crystal	space group	theory	electrical resistivity at 300 K [μΩ·cm]
CaSrAgGa	F-43m, no. 216	PBEsol	28.8